| Compound | Symmetry | Method | Result |
|---|---|---|---|
| KFe2S2 | I4/mmm | DFT (LDA) | DOS within ~0.2 eV of EF 0.362 states/eV per atom |
| Co3NiCu2 | P4mm | SCAN+rVV10 | DOS within ~0.2 eV of EF 0.623 states/eV per atom; spin polarization P close to the Fermi level -54.58 %; maximum local spin moment 1.891 Bohr magnetons |
| Hf6RuRh | I4/mmm | MS-PBEl | DOS within ~0.2 eV of EF 0.977 states/eV per atom |
| La2FeAlO6 | P4/mmm | WC | DOS within ~0.2 eV of EF 0.272 states/eV per atom; spin polarization P close to the Fermi level -64.74 %; maximum local spin moment 3.285 Bohr magnetons |